With DFT (r2SCAN), we obtain for BiAsO in P21/m a magnetic moment of 0.00 μB/atom. Calculations on LaGdCuO4 in Pbcm with r2SCAN+U yield a magnetic moment of 0.00 μB/atom. Calculations on ScIrSe3 in Pna21 with r2SCAN+rVV10 yield a magnetic moment of 0.00 μB/atom. Calculations on sodium phosphide (Na3P) in P213 with DFT (r2SCAN) yield a magnetic moment of 0.00 μB/atom. Calculations on ordered PbAs0.25P0.75 in R-3 with r2SCAN+rVV10 yield a magnetic moment of 0.00 μB/atom. Calculations on HgCo2O4 in Fd-3m with r2SCAN+U yield a magnetic moment of 0.00 μB/atom. Calculations on Ni2(AsO4)F in Pnnm with r2SCAN+U yield a magnetic moment of 0.00 μB/atom. Calculations on ZnSb2O6 in P42/mnm with DFT (r2SCAN) yield a magnetic moment of 0.00 μB/atom. Calculations on RhIr2Sn3 in P63/mmc with DFT (r2SCAN) yield a magnetic moment of 0.00 μB/atom. With DFT (r2SCAN), we obtain for KPtBi in P21/m a magnetic moment of 0.00 μB/atom. With DFT (r2SCAN), we obtain for BaLaY3Si3O13 in P-3 a magnetic moment of 0.00 μB/atom. With DFT (r2SCAN), we obtain for TiMn3B4 in Pm (remark: the magnetic order is undecided) a magnetic moment of 0.00 μB/atom. With hybrid DFT (HSE06), we obtain for Bi12GeO20 in I23 a magnetic moment of 0.00 μB/atom. Calculations on Na4SrBi2 in R-3m with HSE06+D3 yield a magnetic moment of 0.00 μB/atom. Calculations on Rb2Te2 in Pbam with r2SCAN+rVV10 yield a magnetic moment of 0.00 μB/atom. Calculations on chalcopyrite BeSnAs2 with DFT (r2SCAN) yield a magnetic moment of 0.00 μB/atom. Calculations on AlB2-type beryllium diboride with DFT (r2SCAN) yield a magnetic moment of 0.00 μB/atom. Calculations on LiHoS2 in Fd-3m with r2SCAN+rVV10 (remark: 4f moments left out) yield a magnetic moment of 0.00 μB/atom. Calculations on SrPb2 in Pnma with DFT (r2SCAN) yield a magnetic moment of 0.00 μB/atom. Calculations on Sc3PtAu2Si2Sb in Imm2 with DFT (r2SCAN) yield a magnetic moment of 0.00 μB/atom. With r2SCAN+rVV10, we obtain for (SF3)(BF4) in P63mc a magnetic moment of 0.00 μB/atom. Calculations on TlScTi7O16 in P1 with r2SCANh yield a magnetic moment of 0.00 μB/atom. With DFT (r2SCAN), we obtain for CaAl2Si2As2 in R-3m a magnetic moment of 0.00 μB/atom. Calculations on MgNiSc3N4 in Cmcm with DFT (r2SCAN) yield a magnetic moment of 0.11 μB/atom.